compound, system, theory, remark, result
bare Ru(0001) slab, "reaction iPrOH → C3H7O* + H* (by C-H scission; iPrOH = isopropanol), 1.01 nm² cell", RPBE//r2SCAN+rVV10, not checked against measurements, "reaction energy (from the separated reactants to the adsorbed products, with the surface annealed) 0.17 eV"
"NH2/H-terminated Si(100)-(2×1) (one of each per dimer, all NH2 on the same side of the dimer row)", "reaction BuSH → SBu* + H* (by S-H scission, opening one of the surface's Si-Si bonds; BuSH = butanethiol), 1.18 nm² cell", optB88-vdW//r2SCAN+rVV10, not checked against measurements, reaction energy (from the separated reactants to the adsorbed products) -0.95 eV